Calculated properties

## gas-phase dissociation TiCl3(hfac)⁻ → TiCl3⁻ + hfac, hfac: hexafluoroacetylacetonato
ωB97M-V//ωB97X-D3(BJ) results
remark: not checked against measurements; far from the other functionals
energy change on dissociation at 0 K: 4.61 eV

## gas-phase dissociation TePh2⁺ → TePh⁺ + Ph
ωB97M-V//ωB97X-D3(BJ) results
remark: not checked against measurements
energy change on dissociation at 0 K: 3.30 eV